Cr4CoMgO8 (space group #119) by r2SCAN+U shifted to the HSE06 gap => static refractive index n(0) 2.05, electronic dielectric constant 4.19, refractive index at a wavelength of 589 nm 2.10, Abbe number V_d 31, lowest photon energy with direct absorption coefficient α_dir ≥ 1 μm⁻¹ 4.59 eV, computed absorption edge offset above E_g 0.18 eV
InCu2BSe4 (space group #82) by DFT (r2SCAN) => single-crystal elastic constant C16 -1.9 GPa
C26H20N2O2S4 (space group #2) by r2SCAN+rVV10 shifted to the HSE06 gap => computed absorption edge offset above E_g 0.04 eV, lowest photon energy with direct absorption coefficient α_dir ≥ 10 μm⁻¹ 2.27 eV, direct contribution to the absorption coefficient at 589 nm 0.00 per μm, ideal PCE at 0.5 μm absorber thickness (direct transitions only) 17.7 %
C12H32Cl2MgN4O6 (space group #2) by r2SCAN+rVV10 => E_form -0.52 eV/atom